Calculated properties

reaction AlCpCl* → AlCl* + (Cp)* on Al-terminated Al3Ta(110)
functional: optB88-vdW//rev-vdW-DF2
remark: the same calculation in rev-vdW-DF2 missed its lab check
barrier height from the adsorbed reactant to the transition state: 0.71 eV

the reaction Ti(N(CH3)2)2(NH3)Cl* → Ti(N(CH3)2)2(NH2)Cl* + H* on N/Ti-terminated TiN(100)
functional: r2SCAN+rVV10//rev-vdW-DF2
remark: the same calculation in rev-vdW-DF2 missed its lab check
barrier height from the adsorbed reactant to the transition state: 0.71 eV

reaction Rh(acac)* → Rh* + acac* on Al/Rh-terminated RhAl(110), acac: acetylacetonate
functional: r2SCAN+rVV10//rev-vdW-DF2
remark: the same calculation in rev-vdW-DF2 missed its lab check; an earlier saddle may be higher
barrier height from the adsorbed reactant to the transition state: 1.20 eV

the reaction Ta((CH3)3CN)(N(CH3)2)2* → Ta((CH3)3CN)(N(CH3)2)* + N(CH3)2* on Si-terminated TaSi2(10-12)
functional: r2SCAN+rVV10//rev-vdW-DF2
remark: the same calculation in rev-vdW-DF2 missed its lab check; the barrier may be too low, as DFT didn't follow the whole path
barrier height from the adsorbed reactant to the transition state: 0.07 eV

the reaction Ru(tmm)(CO)3* → Ru(CH2C(CH)CH2)(CO)3* + H* on Ru(0001) precovered with 3.8 NH per nm², 1.59 nm² cell, tmm: trimethylenemethane
functional: optB88-vdW//rev-vdW-DF2
remark: the same calculation in rev-vdW-DF2 missed its lab check on clean surfaces' barriers; an adsorbed state may be short-lived
barrier height from the adsorbed reactant to the transition state: 0.47 eV

CH₃CH₂CH₂CH(ads) → CH₃CH₂CH₂C(ads) + H(ads) on IrAl(110) with mixed Al/Ir termination
functional: rev-vdW-DF2
remark: this method missed its lab check
barrier height from the adsorbed reactant to the transition state: 0.59 eV

the reaction Rh(CH2CHCH2)2* → Rh(CH2CHCH2)* + CH2CHCH2* on Rh(111)
functional: optB88-vdW//rev-vdW-DF2
remark: the same calculation in rev-vdW-DF2 missed its lab check
barrier height from the adsorbed reactant to the transition state: 0.36 eV

decomposition of surface-bound AlH₂Cl to surface-bound AlHCl and hydrogen adatom on Mo(110)
functional: rev-vdW-DF2
remark: this method missed its lab check
barrier height from the adsorbed reactant to the transition state: 0.02 eV
energy of the activated complex relative to the reactant in the gas phase: -3.07 eV

the reaction Co(CO)3* → Co(CO)2* + CO* on Al/Co-terminated CoAl(110)
functional: optB88-vdW//rev-vdW-DF2
remark: the same calculation in rev-vdW-DF2 missed its lab check; an earlier saddle may be higher
barrier height from the adsorbed reactant to the transition state: 0.37 eV

the reaction Ir(CH2CHCHCH2)(Cp)* → Ir(CH2CHCCH2)(Cp)* + H* on Ir(111)
functional: r2SCAN+rVV10//rev-vdW-DF2
remark: the same calculation in rev-vdW-DF2 missed its lab check
barrier height from the adsorbed reactant to the transition state: 0.29 eV
energy of the activated complex relative to the reactant in the gas phase: -1.04 eV

CH₂CH(ads) → CH₂(ads) + CH(ads) on IrSi(011) with Si termination, axes b < a < c
functional: r2SCAN+rVV10//rev-vdW-DF2
remark: the same calculation in rev-vdW-DF2 missed its lab check
barrier height from the adsorbed reactant to the transition state: 1.60 eV

reaction CCHCHC* → CHCHC* + C* on Mo/Si-terminated tetragonal MoSi2(110)
functional: optB88-vdW//rev-vdW-DF2
remark: the same calculation in rev-vdW-DF2 missed its lab check; the surface itself rearranges; a much lower path may exist
barrier height from the adsorbed reactant to the transition state: 1.86 eV

the reaction Cu(CH3C(O)CHC(CH2)O)(acac)* → Cu(acac)* + CH3C(O)CHC(CH2)O* on Cu(111), acac: acetylacetonate
functional: r2SCAN+rVV10//rev-vdW-DF2
remark: the same calculation in rev-vdW-DF2 missed its lab check
barrier height from the adsorbed reactant to the transition state: 0.50 eV

CHOH(a) → CH(a) + OH(a) at the Si-terminated NiSi₂(111) surface
functional: r2SCAN+rVV10//rev-vdW-DF2
remark: the same calculation in rev-vdW-DF2 missed its lab check
barrier height from the adsorbed reactant to the transition state: 0.71 eV

AlH₃* → AlH₂* + H* on the Al-terminated Al₃Ti(110) surface
functional: RPBE//rev-vdW-DF2
barrier height from the adsorbed reactant to the transition state: 0.37 eV
energy of the activated complex relative to the reactant in the gas phase: -1.20 eV

reaction Cu(acac)2* → Cu(CH3C(O)CHC(CH2)O)(acac)* + H* on Al-terminated θ-CuAl2(001) precovered with 2.7 CH3CH(CH2)CH3 per nm², 1.83 nm² cell, acac: acetylacetonate
functional: optB88-vdW//rev-vdW-DF2
remark: the same calculation in rev-vdW-DF2 missed its lab check on clean surfaces' barriers; the surface itself rearranges; it may split as it lands; the search may have missed a lower arrangement of the layer
barrier height from the adsorbed reactant to the transition state: 1.03 eV